First-principles data

* reaction 1/2 [RhCl(PF3)2]2(g) + 1/4 N2H4(g) → Rh(s) + 2 PF3(g) + 1/4 N2(g) + HCl(g): ωB97M(2) with measured sublimation enthalpies (remark: the same calculation in ωB97M-V missed its lab check) heat of reaction at 298 K (ΔH) 0.85 eV
* reaction Ru(EtCp)2(g) + 7 N2H4(g) → Ru(s) + 14 HCN(g) + 16 H2(g): ωB97M(2) with measured sublimation enthalpies (remark: the same calculation in ωB97M-V missed its lab check) heat of reaction at 298 K (ΔH) 12.14 eV
* reaction Mo(CH2CHCH2)Cp(CO)2(g) → Mo(s) + CH2CCH2(g) + 5/2 C2H2(g) + 2 CO(g) + 1/2 H2(g): CCSD(T) with measured sublimation enthalpies heat of reaction at 298 K (ΔH) 7.03 eV
* reaction IrH(PF3)4(g) + 9/4 O2(g) → Ir(s) + 4 POF3(g) + 1/2 H2O(g): ωB97M(2) with measured sublimation enthalpies (remark: the same calculation in ωB97M-V missed its lab check) heat of reaction at 298 K (ΔH) -9.98 eV